DFT results

formula, symmetry, functional, result
EuGe2, "Cmmm, orthorhombic", r2SCAN meta-GGA, σ_abs/V for a small spherical nanoparticle in water at λ = 400–700 nm 19 μm²/μm³; σ_abs/V for a small spherical nanoparticle in water at λ = 700–1350 nm 5.1 μm²/μm³
ordered Ba0.5Sr0.5CuAs, "P-3m1, trigonal", r2SCAN meta-GGA, NN Cu–As separation 2.48 angstrom; NN Sr–Cu separation 3.26 angstrom; NN Ba–As separation 3.40 angstrom
VAl4MgO8, "R3m, rhombohedral", r²SCAN+U, average Bader charge of Mg 1.74 e; average Bader charge of Al 2.58 e; average Bader charge of V 1.47 e; average Bader charge of O -1.69 e
Ga3Pt4Sr2As, "P-4m2, tetragonal", r2SCAN meta-GGA, CIE L* 83; a* 0.00; CIELAB yellow-blue coordinate b* 11; C* 11
ScTe5, "Cmcm, orthorhombic", HSE06 hybrid DFT, calculated band gap including spin-orbit coupling 0.00 eV
Rb2Co2O3, Pnma, r²SCAN+U, mean Bader atomic volume of rubidium 27.5 Å^3; mean Bader atomic volume of cobalt 16.9 Å^3; mean Bader atomic volume of oxygen 17.5 Å^3
NiCoLaGe2, "I-4m2, tetragonal", r2SCAN meta-GGA, ρλ figure of merit along the worst transport axis 17.0 ×10⁻¹⁶ Ω m²; current spin polarization 39 %
Sr2SnS5, P21212, r2SCAN meta-GGA, "b-axis hole effective mass 2.8 m_e; mh* along c 3.9 m_e; m*h,a 6.2 m_e"
ZnSc2YO, "P4/mmm, tetragonal", r2SCAN meta-GGA, real part of the dielectric constant at a wavelength of 633 nm 0.58; imaginary part of the dielectric function at 633 nm 23
Zn8AgSc3, "R3m, rhombohedral", r2SCAN meta-GGA, Sc 3d partial density of states at the Fermi level per eV per Sc atom 1.14; Ag 4d partial density of states at the Fermi level per eV per Ag atom 0.050; Zn 3d partial density of states at the Fermi level per eV per Zn atom 0.012
SnDyGe, "Cmcm, orthorhombic", r2SCAN meta-GGA, EFG tensor eigenvalue Vzz for Sn -17.7 ×10²¹ V/m²; (Vxx − Vyy)/Vzz at the Sn site 0.14; EFG tensor eigenvalue Vzz for Ge -10.9 ×10²¹ V/m²; (Vxx − Vyy)/Vzz at the Ge site 0.63; abs(CQ) for Ge 51.8 MHz; highest ν_NQR(Ge) 8.34 MHz
alluaudite-type AgCo3H2P3O12, -, r²SCAN+U, NN H–O separation 1.05 angstrom; NN P–O separation 1.52 angstrom; NN Co–O separation 2.07 angstrom; NN Ag–O separation 2.37 angstrom